Calculated properties

Gd2CN2O2 (P-3m1) was studied in HSE06, where its computed band-gap energy equals 4.99 eV.